1. hydroxylated α-cristobalite SiO2(101) (single silanols, 4.9 OH/nm²), reaction O-SiH2(SiH3)* + H2O → O-SiH2(OH)* + SiH4 (co-reactant's ligand exchange; following O-H* + Si3H8 → O-SiH2(SiH3)* + SiH4; the grafted Si is bonded to one O of the surface), computational cell spanning 1.63 nm^2: transition-state theory on HSE06-D3(BJ)//r²SCAN+rVV10 with a ωB97M-V cluster correction (remark: r2SCAN+rVV10 missed its lab check on barriers) log10 of the rate of crossing the barrier in s⁻¹ (from the gas at 1 Torr, per free site, 100 °C) -11.0, log10 of the rate of crossing the barrier in s⁻¹ (from the gas at 1 Torr, per free site, 200 °C) -8.5, log10 of the rate of crossing the barrier in s⁻¹ (from the gas at 1 Torr, per free site, 300 °C) -6.9, log10 of the rate of crossing the barrier in s⁻¹ (from the gas at 1 Torr, per free site, 400 °C) -5.7, log10 of the rate constant of crossing the barrier in s⁻¹ (from the adsorbed state, 100 °C) -8.9, log10 of the rate constant of crossing the barrier in s⁻¹ (from the adsorbed state, 200 °C) -4.7